Calculated properties

bare InP(110) surface, surface In atom (bonded to 3 P, and to N of the adsorbate; 0.1 Å below the adsorbate-free surface's top heavy atom) beside the adsorbed product of the step NH3 → NH2* + H* (NH3 dissociates at a bond to H), surface concentration Γ = 0.68 nm⁻²
functional: HSE06 ΔSCF on r²SCAN+rVV10 geometries
remark: its lab check passed, but had no case like this; the product may have lower forms
core-level In 3d5/2 binding-energy shift (relative to the substrate's own line): -0.35 eV

clean bixbyite In2O3(111) surface, surface In atom (bonded to 5 O, and to F of the adsorbate; 0.9 Å below the adsorbate-free surface's top heavy atom) beside reacted WF6 (split into F5W (on In and O) and F (on In)), surface concentration Γ = 0.56 nm⁻²
functional: PBEsol ΔSCF on r²SCAN+rVV10 geometries
remark: its lab check passed, but had no case like this; other products may be lower
core-level In 3d5/2 binding-energy shift (relative to the substrate's own line): -0.07 eV